Simulation summary

TASK predicts that Ga on As's site near the interface of Al2O3 on As-terminated GaAs(001) (1.5 Å into the GaAs from interface 2, the lower As-terminated (001) face of GaAs against Al2O3, at a site bonded to 1 Al + 1 As + 2 Ga) (remark: one site in one model; includes a wider rearrangement of the stack; the same calculation in HSE06 missed its lab check) has an effective correlation energy U (charge -1) of 0.55 eV. HSE06 hybrid DFT predicts that an Al vacancy near the interface of a Si3N4 layer on the polar faces of Al0.25Ga0.75N (interface 1, metal-polar (0001) surface of Al0.25Ga0.75N adjoining Si3N4: site 5.8 Å within Al0.25Ga0.75N, bonded to 4 N) (remark: one site in one model; the defect moves or rebonds away from this site; this method missed its lab check) has an effective correlation energy U (charge +3) of 1.09 eV, an effective correlation energy U (charge +2) of -0.16 eV, an effective correlation energy U (charge +1) of 0.02 eV and an effective correlation energy U (charge 0) of 0.45 eV. TASK predicts that an O vacancy near the interface of HfO2 on Ge(001) (1.1 Å into the amorphous HfO2 from interface 2, the lower (001) face of Ge against HfO2, at a site bonded to 1 Ge + 1 Hf) (remark: one site in one model; includes a wider rearrangement of the stack; a nearby site is lower; a lower state of another sort isn't counted; not converged with the cell's size; the same calculation in HSE06 missed its lab check) has an effective correlation energy U (charge -1) of -0.57 eV. HSE06 (relaxed in HSE06) gives interstitial O in amorphous InGaZnO4 of low density (5.53 g/cm³) (at a site where it rests at charge 0 as a peroxide ion, with O bonded to Zn at 2.06 Å, Ga at 2.28 Å, In at 2.38 Å, and O bonded to Zn at 2.01 Å, In at 2.19 Å) (remark: a learned potential made the glass; not checked against measurements, and a related check on crystals missed; one site in one model) an effective correlation energy U of -0.11 eV. r2SCAN meta-GGA gives interstitial In near the interface of amorphous HfO2 on amorphous In3GaZn2O8 (0.5 Å into the amorphous HfO2 from interface 1, bonded to 5 O at charge +3, bonded to 5 O + 1 Zn at charge +1) (remark: one site in one model; includes a wider rearrangement of the stack; the defect moves or rebonds away from this site; not converged with the cell's size; the same calculation in HSE06 missed its lab check) an effective correlation energy U (charge +2) of -1.59 eV. HSE06 hybrid DFT predicts that N on O's site near the interface of SiO2 on Si(001) (depth 0.3 Å in Si (interface 2), site coordinated by 2 Si) (remark: one site in one model; includes a wider rearrangement of the stack; its depth differs with its charge; this method missed its lab check) has an effective correlation energy U (charge 0) of 0.23 eV. TASK gives O-site N near the a-Al2O3/a-InGaZn4O7 interface (site in the amorphous Al2O3 film, 2.3 Å off interface 1, CN = 4 (Al)) (remark: one site in one model; the same calculation in HSE06 missed its lab check) an effective correlation energy U (charge 0) of 0.76 eV. r2SCAN meta-GGA predicts that N_i point defect near the SiO2-on-Si3N4 interface (in a-SiO2, 1.1 Å from interface 2, nearest neighbours 1 N + 1 Si (q = +1) and 3 Si (q = -3)) (remark: one site in one model; its depth differs with its charge; the same calculation in HSE06 missed its lab check) has an effective correlation energy U (charge 0) of -0.98 eV. r2SCAN meta-GGA predicts that a near-interface carbon interstitial in Al2O3/4H-SiC(0001) (1.0 Å into the amorphous Al2O3 from interface 1, the Si face, (0001), of 4H-SiC against Al2O3, bonded to 1 O + 1 Si at charge +2, bonded to 1 Al + 1 H + 1 O + 1 Si at charge -2) (remark: one site in one model; includes a wider rearrangement of the stack; the defect moves or rebonds away from this site; the same calculation in HSE06 missed its lab check) has an effective correlation energy U (charge 0) of 0.47 eV. TASK gives Si on Hf's site near the interface of Hf0.5Zr0.5O2/SiO2 on Si(001) (0.8 Å into the amorphous SiO2 from interface 2, the first interface of SiO2 with Hf0.5Zr0.5O2, at a site bonded to 5 O) (remark: one site in one model; includes a wider rearrangement of the stack; not converged with the cell's size; the same calculation in HSE06 missed its lab check) an effective correlation energy U (charge -1) of -2.01 eV. TASK predicts that a V_O defect in the vicinity of the interface between a-Al2O3 and the (001) surface of SnO (7.6-Å depth into SnO relative to interface 2, bonded to 4 Sn atoms) (remark: one site in one model; not converged with the cell's size; the same calculation in HSE06 missed its lab check) has an effective correlation energy U (charge +1) of 0.15 eV. TASK predicts that an O vacancy near the interface of HfO2/SiO2 on Si(110) (1.2 Å into the amorphous SiO2 from interface 1, the upper (110) face of Si against SiO2, at a site bonded to 2 Si) (remark: one site in one model; the defect moves or rebonds away from this site; a charge may be bound only by the small cell; the same calculation in HSE06 missed its lab check) has an effective correlation energy U (charge -1) of 0.52 eV.